Calculated properties

With r²SCAN+rVV10, we obtain for Ce4Te3 (space group No. 220) a volume of 30.7 Å³/atom.